Simulation summary

With r2SCAN+D4, we obtain for the (001) facet of niobium sulfide Nb₂S in P4/nmm a vacuum work function of 4.1 eV.

Calculations on the (001) facet of scandium tungsten oxide Sc₂W₅O₂ in I4/mmm with r2SCAN+rVV10 yield a surface formation energy of 1.2 J/m2.

With r2SCAN, we obtain for the (01-15) surface of Ba2CaB6O12 in R-3 a semilocal ionization energy of 6.71 eV and an electron affinity χ from a semilocal functional of 0.99 eV.

With r2SCAN, we obtain for LiWP in Pmmn a calculated energy band gap of 0.0 eV.

Calculations on the strontium calcium zirconium oxide SrCaZr₂O₆ in R3̄ with r2SCAN yield a magnetic moment per atom of 0.0 μB per atom.

Calculations on VW₄MnZn₆Al₁₂ in Pm with r2SCAN+rVV10 yield a maximum local magnetic moment of 2.84 μ_B, a saturation magnetisation μ_0M_s of 0.00 T, a magnitude of the spin polarization at the Fermi level of 0.00 % and an energy gain of the FM state over the most stable alternative spin configuration of -41.3 meV per magnetic atom.

Calculations on Cu3Ga in I4/mmm with r2SCAN yield a calculated energy band gap of 0.0 eV.

Calculations on Zr3BN in Cmcm with HSE06 yield a calculated energy band gap of 0.0 eV.

With r2SCAN, we obtain for orthorhombic antiperovskite Sr₃SiO a formation energy of -1.5 eV/atom.

With PBEsol, we obtain for the Hf-Re-Zn compound Hf₄ReZn₃ in Pmmm a cell volume per atom of 17 Å3/atom.

With HSE06, we obtain for the indium aluminum phosphide InAl₂P₃ in Cc a calculated direct band gap of 2.51 eV.

With r2SCAN+rVV10, we obtain for Tl2S in P63/mmc a bulk modulus B of 22 GPa.

With r2SCAN, we obtain for Na8Mg9Al6SiP16 in P1 a cell volume per atom of 21 Å3/atom.

Calculations on NaSrCaNF₂ in P3m1 with r2SCAN yield a calculated energy band gap of 1.8 eV.

With r2SCAN, we obtain for the (001) facet of Sc₈V₇O₂₈(NO₄) in I4̄2m a surface formation energy of 1.6 J/m2.

With r2SCAN, we obtain for the scandium tantalum carbide Sc₃TaC₄ in Pm3̄m a formation energy of -0.5 eV/atom.

With r2SCAN+rVV10, we obtain for the (112̄3) facet of Au-Hg compound AuHg₂ in P6₃/mmc (remark: perhaps lowered by a distortion) a surface formation energy of 0.5 J/m2.

With r2SCAN, we obtain for a V_N (q = 0) center in yttrium gallium nitride Y₄GaN₃ in P6₃/mmc (N-rich) a formation energy of 4.3 eV.

With r2SCAN+rVV10, we obtain for ThMo₆Se₆S₂ in R3̄ a modulus of rigidity of 55 GPa and a tensile modulus of 139 GPa.

With r2SCAN+rVV10, we obtain for CuHg₂Be₂GaTe₆ in P222₁ a cell volume per atom of 27 Å3/atom.

Calculations on luzonite Ga₃AlAs₄ in P4̄3m with an optimally tuned hybrid (PBE-based) yield a short-range HFX fraction α_SR (tuned) of 26.7 % and a ⟨r²⟩ − ⟨r⟩² of the Wannier function used for tuning of 3.49 Å².

With r2SCAN, we obtain for the hafnium titanium nitride HfTi₄N₆ in Cmcm a modulus of rigidity of 169 GPa and a tensile modulus of 419 GPa.

With r2SCAN+rVV10, we obtain for NiCoCrNbO₆ in R3̄ a formation energy of -2.1 eV/atom.

Calculations on a Hᵢ center in orthorhombic Sc₂Mo₃O₁₂ with the study of a defect (r2SCAN, against HSE06's band edges) yield a defect formation energy for a midgap Fermi level, minimized over the allowed atomic chemical potentials of 0.11 eV.